With DFT-r2SCAN, we obtain for a missing hafnium atom complexed with a missing oxygen atom (VHf–VO) in HfSiO$_4$ (hafnium(IV) silicate) [I4$_1$/amd] (remark: the host may rearrange around v_Hf–v_O(+3); v_Hf–v_O(+3) may not be converged; the host may rearrange around v_Hf–v_O(+2)) an E(+3/+2) - E$_{VBM}$ of -0.22 eV.
With PBE0, we obtain for oxygen-site chlorine (ClO) in monoclinic zirconium oxide [P2$_1$/c] a metastable E(+2/+1) - E$_{VBM}$ of 0.75 eV.
With DFT-r2SCAN, we obtain for aluminum-site lanthanum complexed with aluminum-site zinc (LaAl–ZnAl) in α-aluminium oxide (remark: the host may rearrange around La_Al–Zn_Al(+2)) an E(+2/+1) - E$_{VBM}$ of -0.14 eV.
With r2SCAN with HSE06 band edges, we obtain for the strontium self-interstitial (Sr$_\text{i}$) in O9 P2 Sr2 Ti1 [Cc] (remark: further charges may be stable) an E(+2/+1) - E$_{VBM}$ of 3.15 eV and an E$_{CBM}$ - E(+2/+1) of 1.38 eV.